- ZrTi3Zn4 (P4/mmm): r²SCAN compression modulus 114 GPa
- AsAu3Ba2 (Fmmm, #69): r²SCAN ε″ (interband, 3 eV) 8.1, ε″ (interband, 5 eV) 6.6
- Ba2O8Pb3 (C2/m, #12): r²SCAN C44 33.0 GPa, C55 40.5 GPa, C66 13.4 GPa, C15 -2.1 GPa, C25 -2.4 GPa, C35 -8.5 GPa
- Ti2O2(PO4) (C2/m): r2SCAN+U volume per atom 19.2 Å3/atom